Computed values

bare α-quartz SiO₂(0001) with a siloxane-bridged termination, band of the antisymmetric Si-C stretch of CH3 bonded to Si (mixed with the rock of CH3 bonded to Si; one mode per cell) at the reacting site after the step SiMe3(NMe2) → SiMe3* + NMe2*, 1.4 nm² cell | DFT (PBEsol) (remark: the product may have lower forms) | average interatomic distance in the bonds that stretch 1.867 angstrom
SiF(CH₃)₃ + HF → SiF₂(CH₃)₂ + CH₄ protolysis transition state in the gas phase, singlet path | ωB97X-D3(BJ) | imaginary-mode wavenumber (magnitude) 880 cm⁻¹ | silicon–hydrogen interatomic distance for the additional bond joining the reactants 1.80 angstrom | Si-H Mayer bond order (extra bond between the reactants) 0.15 | Hirshfeld fragment charge (first reactant) 0.12 e
inward diffusion of F at the Si-terminated PtSi(011) surface, axes b < a < c, the most weakly bound atom of an adsorbed layer of 5.1 F atoms/nm² (4 per cell), with the others left on the surface, from its most stable site on the surface to that up to 2.37 Å deep | RPBE + harmonic transition-state theory on rescaled rev-vdW-DF2 geometries and vibrations (remark: not checked against measurements; the saddle leads to a state with a displaced host atom) | log10 k (k in s⁻¹) at 200 °C -37.4 | log10 k (k in s⁻¹) at 300 °C -28.8 | log10 k (k in s⁻¹) at 400 °C -22.7
Ir-substituting Ta at the [001] symmetric tilt Σ5 (310) grain boundary in CsCl-type IrAl, one solute atom per 0.85 nm² | RPBE (remark: not checked against measurements) | Δ(2γ_int) per solute atom in the Rice-Wang model, solute in the as-cleaved position (negative = embrittling) 1.08 eV
monoclinic ZrO2 (P21/c), Al on Zr's site next to Hf on Zr's site, charge 0, spin 1/2, about C1 symmetry, nucleus: O with 3 Zr at 2.05 to 2.20 Å, 2.76 Å from the atom with the most spin | DD-PBE0 on HSE06 geometries (remark: a lower, rearranged state exists) | a_iso(¹⁷O) -8.11 MHz | anisotropic part b of the ¹⁷O hyperfine interaction (A∥ = a_iso + 2b) -7.29 MHz | atomic spin population (Voronoi partitioning) 0.041 electrons
ordered Ga₀.₅Al₀.₅Sb (#115), interstitial C atom, an ordered alloy | r²SCAN+rVV10 with HSE06 band edges (remark: a charge may not be stable; a lower state may be missing) | minimum stable charge state -2 e
antiferroelectric lead zirconate, vanadium on the Pb site, on the 4h site with 8 O neighbours at a mean 2.73 Å | DFT (r2SCAN) | Bader charge of the V atom in charge state +3 2.26 e | Bader charge of the V atom in charge state +2 2.09 e | Bader charge of the V atom in charge state +1 1.85 e | Bader charge of the V atom in charge state 0 1.50 e | Bader charge of the V atom in charge state -2 1.17 e
oxidation of the In–P bond in the InP cluster model InCl₂(H₂O)-PH₂ by H₂O₂ in aqueous solution, 3 further explicit waters, etchant at 1 mol/L, multistep oxidation | ωB97M-V/SMD//B3LYP-D4 (remark: this method missed its lab check; includes the metal's uptake of water; the metal may hold too few waters) | G_rel of the second TS (H transfer and In–O bond formation, 25 °C, zero at the isolated reactants) 72.2 kJ mol⁻¹
hydroxylated monoclinic HfO2(001), with 7.6 bridging OH per nm², surface Hf atom (bonded to 6 O, and to Cl of the adsorbate; 1.1 Å below the adsorbate-free surface's top heavy atom; Hf-O 1.96 to 2.26 Å, Hf-adsorbate Cl 2.83 Å) beside intact adsorbed SiCl4, coverage 0.95 per nm² | r²SCAN ΔSCF on r²SCAN+rVV10 geometries (remark: its lab check passed, but had no case like this; less sure for a transition metal in a compound) | binding energy offset of the hafnium 4f7/2 photoemission peak from the substrate's own peak 0.01 eV | ΔBE_initial(Hf 4f7/2) vs. substrate peak -0.14 eV | final-state relaxation term in BE(Hf 4f7/2) − BE(substrate Hf 4f7/2) 0.15 eV
polar orthorhombic (Pca21) Hf₀.₂₅Zr₀.₇₅O₂ with Mg on 6.25% of the cation sites and compensating vacancies on 3.12% of the O sites, stress-free, one quasi-random Zr23Hf7Mg2O62 cell, uniform polarization reversal with the polar and spacer layers swapping roles | r²SCAN+rVV10 | volume per cation at the transition state 33.68 Å³ | calculated bandgap (at the transition state) 4.23 eV
the gas-phase silylation Hf(N(CH3)2)3Cp + SiH4 → Hf(N(CH3)2)2(SiH3)Cp + HN(CH3)2 | PBE0-D3(BJ)//ωB97X-D3(BJ) (remark: not checked against measurements) | ΔH‡(298 K) relative to separated reactants on the singlet surface 99.1 kJ mol⁻¹
gas-phase formation of Ta(NH₂NH)(CH₃O)₄ and CH₃OH from Ta(CH₃O)₅ and N₂H₄ by protonolysis | ωB97X-D3(BJ) | length of the reacting Ta–O bond in the first reactant 1.92 angstrom | MBO of the reacting Ta–O bond in reactant 1 1.05 | q(Ta) (Hirshfeld, reactant 1) 0.87 e | length of the reacting H–N bond in the second reactant 1.02 angstrom | MBO(H–N) for the reacting bond in the second reactant 0.99
WCl₄F₂ + HF → WCl₃F₃ + HCl protolysis transition state in the gas phase, singlet path | ωB97X-D3(BJ) | interatomic distance R(H-Cl) of the incipient bond 1.46 angstrom | H–Cl Mayer bond order (forming bond) 0.60
bare tetragonal W2N(001), of the β-Mo2N type, ordered monolayer of the thiol C4H10S (R-SH → RS* + ½ H2, R = butyl), 3.64 molecules per nm², 2 per cell | optB88-vdW on rev-vdW-DF2 geometries (remark: not checked against measurements; noisy by about 0.05 eV) | bare-surface work function Φ_0 4.23 eV
Si(110) with a monolayer of H (one on each outermost Si atom), etch step H2O2(g) → H2O (near the surface, with no covalent bond to it) + O (on the site's own Si and its neighbour H), with the surface's Si-H parted (the first reaction of H2O2 near the Si-Si back bond of (*Si)(*SiH)2SiH), 1.25 nm² cell | rev-vdW-DF2//r²SCAN+rVV10 (remark: not checked against measurements) | adsorption energy E_ads before reaction (negative = exothermic) -0.20 eV | reaction energy ΔE_r (product relative to isolated reactants) -4.24 eV
amorphous silicon oxycarbide with 9% C and no H (modelled as Si42C10O64), reaction Si-O + CH3OH → Si-OCH3 + H-O of one molecule with one Si-O bond, at one 1.66 Å bond picked as typical, with the attacked Si bonded to 3 O and 1 C, and the leaving O to 2 Si at an angle of 129° to the bond | PBE0-D3(BJ) on r²SCAN+rVV10 geometries (remark: barely checked against measurements; the glass is a bond-switching model; probably about 0.2 eV too low, to judge by coupled cluster on molecules) | E_TS (vs. free gas + empty glass) 1.80 eV | barrier height from the molecule's lowest-energy configuration adjacent to the bond 2.39 eV
a-In-W-O (In:W = 14:1) containing an H_i defect | DD-PBE0 (remark: a learned potential made the glass; not checked against measurements; leaves out levels buried in the valence band; some of its traps are shallow in r2SCAN, and may ionise in a larger cell) | standard deviation over sites of the occupied Kohn-Sham defect level, charge -1, hydroxyl beside two trapped electrons 0.37 eV
trinickel silicide (#221), Hf on the Si site, rich limits set by the pure elements or spontaneous vacancies, ignoring other compounds | RPBE on r²SCAN geometries (remark: not checked against measurements) | solution energy of Hf under Ni-rich conditions, relative to bulk Hf -1.30 eV | solution energy of Hf under Si-rich conditions, relative to bulk Hf 0.40 eV
amorphous InZnO_x (In/Zn = 5/1), defect-free | r²SCAN with semicore states (remark: such values missed their lab check, which had only other elements; a learned potential made the glass) | site-averaged absolute QCC (C_Q) of In-115, mean across 7 quenched structures 220 MHz | mean absolute ¹¹⁵In quadrupolar coupling constant C_Q (minimum of 7 quenched samples) 204 MHz | average magnitude of the ¹¹⁵In quadrupole coupling constant C_Q, highest of 7 melt-quenched structures 227 MHz | 1σ sample-to-sample spread in the mean absolute ¹¹⁵In quadrupolar coupling constant C_Q across 7 quenched samples 8 MHz
atomic oxygen adsorbed on the Mo(110) surface with 1.7 preadsorbed acetylacetonate ligands per nm², 1.75 nm² cell, acac: acetylacetonate | RPBE//rev-vdW-DF2 (remark: the same calculation in rev-vdW-DF2 missed its lab check on clean surfaces; the search may have missed a lower arrangement of the layer) | E_form using H₂O gas and H₂ gas as references -1.49 eV
a shorted capacitor of tetragonal (P4mm) PbTiO3 (001) between Rh(001) electrodes, 16 cation planes thick, ending in TiO2 below and PbO above, fcc Rh strained to fit the film, abrupt single-domain model, at the top electrode | PBEsol on r²SCAN+rVV10 geometries (remark: the same calculation in r2SCAN+rVV10 missed its lab check; carriers spilled into the film in r2SCAN+rVV10, so barriers and fields reflect a pinned band edge, not the interface; includes any change in the interface's bonding) | change in electron Schottky barrier height on polarization reversal (P away from minus toward the electrode) 0.03 eV
gallium phosphide, Ir on the Ga site, net spin 1 μB at charge +1 and 0 μB at charge 0 | hybrid DFT (HSE06) (remark: the spin is unsure; such barriers missed their lab check, and real ones can be far lower) | classical activation energy for hole capture at charge 0, from the CC diagram 0.17 eV | nonradiative hole capture barrier in the Marcus approximation, charge state 0 before capture 0.14 eV
gaseous Sb(SiMe3)Cl2, name: dichloro(trimethylsilyl)antimony | binary-encounter-Bethe (BEB) theory on G0W0 levels//ωB97X-D3(BJ) (remark: not checked against measurements) | energy of the electron-impact ionisation cross-section maximum 64 eV
C dangling bond (backed by three Si) with the C replaced by P, near the interface of Al₂O₃ on 4H-SiC(0001), 1.1 Å into the 4H-SiC from interface 2, the C face, (000-1), of 4H-SiC against Al2O3 | hybrid DFT (HSE06) (remark: one site in one model; not checked against measurements) | passivation reaction energy (negative if exothermic) exchanging atoms with black P and graphite (Fermi level at mid-gap of 4H-SiC) -0.55 eV